DFT results

formula  case  theory  remark  result
dissociation step *CCHCHC → *CHCHC + *C on the (100) facet of Rh  -  harmonic transition-state theory on RPBE//rev-vdW-DF2  -  log₁₀ of the forward rate constant k_f (s⁻¹) at 200 °C -1.2; log₁₀ of the forward rate constant k_f (s⁻¹) at 300 °C 1.3; log₁₀ of the forward rate constant k_f (s⁻¹) at 400 °C 3.0; lg(k_rev/s⁻¹) at 300 °C, site-normalised, unit coverages 1.7
SiH₃N(CH₃)₂* → SiH₂N(CH₃)₂* + H* on the Si-terminated Mo₃Si(110) surface with 3.7 N(CH₃)₂/nm² preadsorbed  A = 1.35 nm²  harmonic transition-state theory on r2SCAN+rVV10//rev-vdW-DF2  the same calculation in rev-vdW-DF2 missed its lab check on clean surfaces' barriers; the layer rearranges into a higher form than its reference, and a lower one may exist; the search may have missed a lower arrangement of the layer; may be too fast, as any rise to the separated fragments isn't counted  log₁₀ of the forward rate constant k_f (s⁻¹) at 200 °C 11.4; log₁₀ of the forward rate constant k_f (s⁻¹) at 300 °C 11.8; log₁₀ of the forward rate constant k_f (s⁻¹) at 400 °C 12.0